W2Se3Te in P3m1 / rev-vdW-DF2 / lattice parameter a 3.359 Å / lattice parameter c 13.35 Å / theoretical density 9.322 g/cc / mean NN distance 2.581 Å / minimum first-shell distance around Te 2.719 Å / longest Te–X distance (X = first-shell neighbor) 2.719 Å